Computed values

formula	case	theory	remark	adsorption energy (negative if bound) [eV]
AlMe2(OiPr) adsorbed on Si(100)-(2×1), with one Cl on each dimer atom	coverage 0.85 per nm², intact	RPBE-D3//r²SCAN+rVV10	not checked against measurements; counts from the monomer, though the vapour can be largely dimers; at best metastable, as a reacted form is lower in r2SCAN+rVV10	-0.41
Hf(NEt2)4 adsorbed on α-cristobalite SiO2(101) with 4.9 single silanols per nm²	not dissociated, surface concentration 0.61E14 cm-2	rev-vdW-DF2//r²SCAN+rVV10	the same calculation in r2SCAN+rVV10 missed its lab check; at best metastable, as a reacted form is lower in r2SCAN+rVV10	-0.97